Calculated properties

| compound | space group | case | method | remark | E$_{form}$ [eV] |
|---|---|---|---|---|---|
| HfTiSSe$_{3}$ | - | neutral Ti antisite on the Hf site in a sheet, 36-atom supercell, elemental reference states | r²SCAN | - | 0.75 |
| NbIrCu$_{4}$ | F$\bar{4}$3m, no. 216 | neutral Ir vacancy, 24-atom supercell, elemental reference states | r²SCAN | - | 3.60 |
| Rb2Ti6O13 | C2/m | neutral Ti vacancy (site 2 of 3), 42-atom cell, from the pure elements | MACE-MPA-0 (machine-learned potential) | - | 12.55 |
| Cu$_{7}$P | Fm$\bar{3}$m, no. 225 | neutral P antisite on the Cu site (next to 12 Cu), 32-atom simulation cell, P-rich chemical potentials | GGA-PBEsol | - | -0.42 |
| Ca3InN3 | P63/m | neutral In vacancy, 28-atom cell, from the pure elements | HSE | doubtful: it includes the strain energy of another functional's geometry | 3.38 |
| WMoGeSi$_{3}$ | P4mm, no. 99 | neutral Mo antisite on the W site, 24-atom supercell, elemental reference states | GGA-PBEsol | - | -0.48 |
| Ga2AlN2P | P63mc | neutral Al vacancy, 36-atom cell, from the pure elements | r²SCAN+D4 | - | 5.27 |
| Zr$_{3}$PdCu$_{2}$Al$_{3}$ | P31m, no. 157 | neutral Zr antisite on the Cu site, 27-atom supercell, elemental reference states | r²SCAN+rVV10 | - | 2.74 |
| Ba$_{3}$MgLa$_{3}$Se$_{8}$ | R$\bar{3}$m, no. 166 | neutral Ba vacancy, 30-atom supercell, elemental reference states | HSE | doubtful: it includes the strain energy of another functional's geometry | 2.30 |
| VNi$_{14}$Ga | P4/mmm, no. 123 | neutral Ni vacancy (site 3 of 5), 32-atom supercell, elemental reference states | r²SCAN+rVV10 | doubtful: it includes the strain energy of another functional's geometry | 1.95 |
| TiIr4Zn2Ga | P4/mmm | neutral Ti-on-Ir antisite, 32-atom cell, from the pure elements | r²SCAN+SOC | doubtful: it includes the strain energy of another functional's geometry | 0.65 |
| ZrPt2Se4Te2 | P3m1 | neutral Se-on-Te antisite (next to 3 Pt), 36-atom cell, from the pure elements | PET-OMat-S (machine-learned potential) | doubtful: it includes the strain energy of another functional's geometry | -0.14 |
| LaAuAl | Imm2 | neutral La vacancy (12-fold site), 24-atom cell, from the pure elements | HSE | doubtful: it includes the strain energy of another functional's geometry | 3.35 |
| Ta$_{7}$Nb$_{9}$ | Pm$\bar{3}$m, no. 221 | neutral Ta vacancy (site 1 of 3), 32-atom simulation cell, Nb-rich chemical potentials | r²SCAN | - | 2.45 |
| WMo$_{3}$S$_{3}$Te$_{5}$ | Pm, no. 6 | neutral Mo vacancy (site 3 of 3), 24-atom supercell, elemental reference states | HSE | doubtful: it includes the strain energy of another functional's geometry | 4.38 |
| NbMoN$_{2}$ | Pmma, no. 51 | neutral N interstitial, 32-atom supercell, elemental reference states | PET-MAD-S 1.6 (machine-learned potential) | - | 1.97 |
| Pt$_{4}$S$_{5}$Te$_{3}$ | Pm, no. 6 | neutral Pt vacancy (site 1 of 4), 24-atom supercell, elemental reference states | HSE | doubtful: it includes the strain energy of another functional's geometry | 3.57 |
| Mg5Rh4In | P4/mmm | neutral In vacancy, 40-atom cell, from the pure elements | BEEF-vdW | doubtful: it includes the strain energy of another functional's geometry | 0.60 |
| SrAuP | I$\bar{4}$m2, no. 119 | neutral P vacancy, 30-atom supercell, elemental reference states | HSE | doubtful: it includes the strain energy of another functional's geometry | 1.70 |
| ZrBi | P2$_{1}$3, no. 198 | neutral C interstitial, 32-atom simulation cell, Zr-rich chemical potentials | SevenNet-l3i5 (machine-learned potential) | - | 0.77 |
| Ca$_{5}$Ga$_{2}$Al | Fmmm, no. 69 | neutral He interstitial, 32-atom supercell, elemental reference states | r²SCAN-L | doubtful: it includes the strain energy of another functional's geometry | 0.51 |
| Zr$_{3}$In | I4/mmm, no. 139 | neutral Zr vacancy (site 1 of 2), 36-atom simulation cell, Zr-rich chemical potentials | PET-OMAD-S (machine-learned potential) | - | 2.04 |
| CaScSe$_{2}$ | P4/nmm, no. 129 | neutral C interstitial, 32-atom supercell, elemental reference states | rVV10 | doubtful: it includes the strain energy of another functional's geometry | 2.26 |
| Ca$_{3}$In$_{4}$Ge$_{2}$ | P31m, no. 157 | neutral In vacancy (12-fold site), 27-atom supercell, elemental reference states | GGA-PBEsol | - | 0.49 |